Computed values

SevenNet-0 (machine-learned potential) run on NaCaInF₆ (No. 143) finished: shear modulus (VRH average) = 35.91 GPa, Hill Young's modulus EH = 94.03 GPa, elastic stiffness constant C11 = 132.2 GPa, elastic stiffness constant C12 = 54.43 GPa, elastic stiffness constant C13 = 60.54 GPa, elastic stiffness constant C33 = 123.0 GPa